Crystal & Symmetry & Case & Functional & Result \\
\hline
MgAl2O4 & Cmcm & +0.5% uniaxial strain along [001] & TM & strain energy 0.210 meV/atom; σ (uniaxial, tension positive) 1.829 GPa \\
Mg3BN3 & P4/mmm & +0.8% biaxial strain in the (001) plane & DFT-PBEsol & strain energy 1.112 meV/atom; half-trace of the in-plane stress tensor (compression negative) 2.140 GPa \\
GaAl$_{2}$P$_{2}$As & P3m1, no. 156 & +2% uniaxial strain along [11-20] & rSCAN & strain energy 3.381 meV/atom; σ (uniaxial, tension positive) 2.546 GPa \\
Mg$_{2}$PbSiSb$_{4}$ & I-4, no. 82 & +1.6% biaxial strain in the (001) plane, other dimensions held & DFT-r2SCAN & strain energy 4.721 meV/atom; half-trace of the in-plane stress tensor (compression negative) 1.374 GPa \\
BaAg$_{2}$SnS$_{2}$Se$_{2}$ & C2, no. 5 & +2% biaxial strain in the (001) plane, other dimensions held & PET-OMat-S+D3(BJ) (machine-learned potential) & strain energy 5.022 meV/atom; half-trace of the in-plane stress tensor (compression negative) 1.449 GPa \\
SnGeSi$_{6}$ & Pm, no. 6 & +2.25% shear strain between [100] and [001] & DFT (LDA) & strain energy 1.484 meV/atom; stress in shear 0.998 GPa \\
Na2GeBr2Cl2 & Cmmm & +3% uniaxial strain along [010], other dimensions held & DFT-PBEsol & strain energy 2.303 meV/atom; σ (uniaxial, tension positive) 0.888 GPa \\
CuAlTe$_{2}$ & R3m, no. 160 & +4.5% uniaxial strain along [1-100] & PET-OMAD-S (machine-learned potential) & strain energy 9.675 meV/atom; σ (uniaxial, tension positive) 2.621 GPa \\
hcp Au & P6$_{3}$/mmc, no. 194 & -1% uniaxial strain along [11-20] & EAM (force field) & strain energy 0.502 meV/atom; σ (uniaxial, tension positive) -0.940 GPa \\
HfZrSnS$_{6}$ & Cm, no. 8 & +2% biaxial strain in the (001) plane, other dimensions held & vdW-DF3-opt1 & strain energy 8.336 meV/atom; half-trace of the in-plane stress tensor (compression negative) 2.890 GPa \\
Te$_{2}$O$_{3}$F$_{2}$ & P-1, no. 2 & -1% biaxial strain in the (001) plane & r²SCAN+D4 & strain energy 0.682 meV/atom; half-trace of the in-plane stress tensor (compression negative) -0.777 GPa \\
Sn$_{4}$Si$_{3}$C & P3m1, no. 156 & +2.25% biaxial strain in the (0001) plane, other dimensions held & MACE-MPA-0 (machine-learned potential) & strain energy 10.66 meV/atom; half-trace of the in-plane stress tensor (compression negative) 2.925 GPa \\